First-principles data

LDA gives Al5Mn(10-10) surface (space group P-62m) (12.1 Å thick) a work function Φ of 3.93 eV. r²SCAN predicts that Ag2PdSc3(101) surface (space group P4/mmm) (9.5 Å thick) has a work function Φ of 3.45 eV. r²SCAN gives the (010) surface of Ti5WGe2Si2 (space group Cmmm) (4.4 Å film) a work function Φ of 3.80 eV. LDA gives InTa3(110) surface (space group P4/mmm) (4.8 Å thick) a work function Φ of 4.95 eV. GGA-PBEsol gives the (110) surface of BeSiSb2 (space group I-42d) (10.2 Å film) (remark: doubtful) a work function Φ of 4.70 eV. LDA predicts that BaCa2OSb2Sr(100) surface (space group I4mm) (12.0 Å thick) has a work function Φ of 3.19 eV. HSE12s predicts that La3NiPd2Sn3(10-10) surface (space group P-62m) (19.7 Å thick) has a work function Φ of 2.70 eV. r2SCAN+rVV10+SOC predicts that As_S in a sheet of Hf2S2Se4Ti (1 out of 6) (remark: doubtful) has a work function Φ of 5.99 eV. HSE gives a (101) film of FePt4Pd (about 11 Å thick, with Co for the outermost Pt) a work function Φ of 4.19 eV. r²SCAN gives Bi2LaPd(101) surface (space group P4/nmm) (8.4 Å thick) a work function Φ of 4.18 eV. MS-B86bl gives a (10-11)-oriented film of In4IrRh2 (around 8 Å in thickness, indices relative to the ordered structure's axes, outermost In exchanged for Pb) a work function Φ of 4.10 eV. GGA-PBEsol gives a (100) film of RhPt5 (about 10 Å thick, with Ni for the outermost Pt) a work function Φ of 4.86 eV. HSE gives Al6Cu5Rh(010) surface (space group Cmmm) (18.9 Å thick) a work function Φ of 4.71 eV. BEEF-vdW gives a (101)-oriented film of AuBi2Y (~8 Å thick ({112} of the parent tetragonal lattice)) a work function Φ of 4.30 eV. r²SCAN gives the (101) surface of Sc5IrPt4 (space group P4/mmm) (12.8 Å film) a work function Φ of 3.63 eV. HISS predicts that a (10-11)-oriented film of Ba2Sr7 (thickness ≈ 10 Å, indexed as {811} in the underlying cubic cell, Eu substituted for the outermost Sr) (remark: doubtful: this k-mesh is coarse for a metal) has a work function Φ of 2.49 eV. r²SCAN predicts that a 2D sheet of Sb3SnTe6 has a work function Φ of 4.92 eV. r²SCAN gives the (001) surface of Fe2Sn13 (space group P-1) (15.7 Å film) a work function Φ of 4.40 eV. MGGAC predicts that AgPd2Sc4(0001) surface (space group R-3m) (22.2 Å thick) has a work function Φ of 2.77 eV. HSE gives AlBaSi2Zn(100) surface (space group I-4m2) (4.4 Å thick) a work function Φ of 3.30 eV. GGA-PBEsol gives the (110) surface of Rh3Ni (space group Pmmm) (8.6 Å film) a work function Φ of 5.29 eV. LDA+U+SOC gives the (11-20) surface of GdCd2 (space group P6/mmm) (4.9 Å film) a work function Φ of 4.05 eV. BEEF-vdW gives BaIrNiZn(11-20) surface (space group R3m) (6.4 Å thick) (remark: doubtful: the cells may differ in a second way, such as a distortion that only some of them made, so their differences needn't come from the stated change) a work function Φ of 3.46 eV. HISS gives Ge2Ni2Sr(101) surface (space group I4/mmm) (11.5 Å thick) a work function Φ of 4.44 eV.